When an In atom (bonded to 5 O; 3.12 Å from the defect) at an O vacancy (charge +2; the missing O was bonded to 1 In, 1 Ga and 1 Zn; nearest metals In at 2.5 Å, Zn at 2.7 Å, Ga at 2.8 Å, Zn at 3.0 Å and In at 3.1 Å) in low-density amorphous InGaZnO$_4$ (5.24 g/cm³) is calculated with LAK on r²SCAN geometries (remark: such values missed their lab check, which had only other elements; a learned potential made the glass), the quadrupole coupling C_Q of ¹¹⁵In is 173 MHz. When the recoil ejection of Cl from the surface of α-cristobalite SiO2(101) with 4.9 single silanols per nm², then modified (added HCl: 0.6 per nm²) (kick along the outward normal to the Cl atom, which has 1 Cl-Si bond to the surface and lies 1.59 Å below the highest atom, 1.63 nm² cell at 0 K, one trajectory after a recoil of 6.793 eV) is calculated with r²SCAN molecular dynamics, the force pulling the Cl back (at 101.79 fs) is 0.30 eV/Å. When the reaction Ru(EtCp)(dmpd)* → Ru(dmpd)* + (EtCp)* on Ru(0001) precovered with 3.8 NH per nm² (1.59 nm² cell, dmpd: 2,4-dimethylpentadienyl) is calculated with harmonic transition-state theory on rev-vdW-DF2 (remark: this method missed its lab check on clean surfaces' barriers; the saddle is mainly another motion than the bond's breaking; may be too fast, as any rise to the separated fragments isn't counted), the log10 of the forward rate constant in s⁻¹ (200 °C) is 1.8, the log10 of the forward rate constant in s⁻¹ (300 °C) is 3.8 and the log10 of the forward rate constant in s⁻¹ (400 °C) is 5.2. When 1/2[1$\bar{1}$0](111) slip in AlSb (F$\bar{4}$3m) (in the shuffle set, with 2×10²⁰ free electrons per cm³) is calculated with DFT-r2SCAN, the slip vector length is 4.368 Å.